formula  space group  system  functional  remark  result
stibnite (antimony trisulfide)  -  antimony-site chromium, Wyckoff position 4c, coordinated by 5 S at an average distance of 2.70 Å  r²SCAN+rVV10 with HSE06 band edges  less sure for a partly filled d or f shell; this method missed its lab check  acceptor ionization energy (0/−1) 1.38 eV; (0/−1) acceptor level below the conduction band 0.45 eV
Ta on W's site in free-standing monolayer WSe2 (2H) under 2% biaxial compression  -  -  rev-vdW-DF2  depends on the cell's size; a carrier spreads over the cell; such values missed their lab check  acceptor ionization energy (0/−1) 0.44 eV; (0/−1) acceptor level below the conduction band 1.10 eV; position of the 0/-1 defect transition level relative to E_vac -4.79 eV
HfZrO4  Cmmm  Re on Hf's site  G0W0 from r²SCAN + r²SCAN relaxation energies  spin-orbit coupling matters here, and is left out; less sure for a partly filled d or f shell; the carriers may be the host's own; a charge may not be stable; the host's gap may be too narrow; not converged with the cell's size; not checked against measurements  (−2/−3) triple acceptor level above the valence band 5.24 eV
c-indium oxide  -  complex of the indium vacancy and oxygen-site fluorine, at the In site with 6 O neighbors (average distance 2.19 Å), spin moment 1 μB in the +1 charge state and 0 μB in the 0 charge state  HISS  one charge is never the lowest (negative U); this method missed its lab check  (+1/0) donor level above the valence band 2.36 eV; donor ionization energy (+1/0) 1.18 eV
zinc-blende gallium arsenide  -  complex of gallium-site tin and arsenic-site sulfur, most stable configuration of each charge state  DD-r²SCAN  the pair may not be bound  (+2/0) transition level above the valence band 0.85 eV; d(ET − EV)/dp, +2/0 level -1 meV/GPa; pressure coefficient of the depth of the (+2/0) charge transition level below the conduction band edge 115 meV/GPa
4H-silicon carbide  -  complex of carbon-site sulfur and carbon-site oxygen, most stable configuration of each charge state  DFT-HSE06  its two charges lie on unlike sites or axes; not checked against measurements  (+1/0) donor level above the valence band 2.93 eV; d(ET − EV)/dp, +1/0 level 19 meV/GPa; pressure coefficient of the depth of the (+1/0) charge transition level below the conduction band edge -17 meV/GPa
wurtzite AlN  P63mc  C on Al's site, net spin 1 μB at charge -2 and 0 μB at charge -3, in a metastable form at charge -3  DFT-HSE06  it has rearranged away from the named sites; one charge is never the lowest (negative U)  (−2/−3) triple acceptor level above the valence band 5.20 eV; (−2/−3) triple acceptor level below the conduction band 0.40 eV
monoclinic zirconia  No. 14  complex of the oxygen vacancy and zirconium-site lanthanum, most stable configuration of each charge state  DFT-HSE06  not checked against measurements  (+1/0) donor level above the valence band 3.96 eV; d(ET − EV)/dp, +1/0 level -4 meV/GPa; pressure coefficient of the depth of the (+1/0) charge transition level below the conduction band edge 0 meV/GPa
interstitial Rh in amorphous Ta₂O₅  -  lowest-energy site per supercell, averaged over supercells  DFT-r2SCAN  not checked against measurements; a learned potential made the glass  (+3/+2) triple donor level above the valence band 1.72 eV; (+2/+1) double donor level above the valence band 2.03 eV; (+1/−1) transition level above the valence band 2.74 eV
zinc-blende GaSb  F-43m  interstitial Mn  DD-RSH-CAM  an unsure finite-size correction; a lower state may be missing; spin-orbit coupling matters here, and is left out; a less sure level; less sure for a partly filled d or f shell; a charge may not be stable; this method missed its lab check  (+2/+1) double donor level above the valence band 0.89 eV; (+2/+1) double donor level below the conduction band 0.12 eV
alpha-quartz SiO2  P3221  Ga on Si's site next to interstitial Li, in its lowest form at each charge  HSEsol  not checked against measurements  (+1/0) donor level above the valence band 0.31 eV; d(ET − EV)/dp, +1/0 level 23 meV/GPa; pressure coefficient of the depth of the (+1/0) charge transition level below the conduction band edge 81 meV/GPa
anatase TiO2  I41/amd  Bi on Ti's site, net spin 0 μB at charge +1 and 1 μB at charge 0  DFT-r2SCAN  one charge is never the lowest (negative U); this method missed its lab check  (+1/0) donor level above the valence band 2.12 eV; donor ionization energy (+1/0) 0.40 eV
zirconium silicate  No. 141  chlorine interstitial defect  DD-RSH-CAM  a lower state may be missing; this method missed its lab check  (+4/+3) transition level above the valence band 1.42 eV; (+4/+3) transition level below the conduction band 6.58 eV; (+3/+1) transition level above the valence band 2.73 eV; (+3/+1) transition level below the conduction band 5.26 eV; (+1/0) donor level above the valence band 3.49 eV; donor ionization energy (+1/0) 4.51 eV
α-alumina  -  complex of the oxygen vacancy and aluminum-site germanium, spin magnetic moments of 0 and 1 μB in charge states -1 and -2, respectively  DFT-HSE06  -  (−1/−2) double acceptor level above the valence band 6.64 eV; (−1/−2) double acceptor level below the conduction band 1.47 eV
Al2SbAs  P-4m2  interstitial O, an ordered alloy  G0W0 from r²SCAN + r²SCAN+rVV10 relaxation energies  not converged with the cell's size; a lower state may be missing; spin-orbit coupling matters here, and is left out; a charge may not be stable; a doubtful quasiparticle; not checked against measurements  (+1/0) donor level above the valence band 0.09 eV
silicon-I  -  complex of the silicon self-interstitial and aluminum at a substitutional site, spin magnetic moments of 1 and 0 μB in charge states +2 and +1, respectively  HISS  it has rearranged away from the named sites; this method missed its lab check  (+2/+1) double donor level above the valence band 0.41 eV; (+2/+1) double donor level below the conduction band 1.01 eV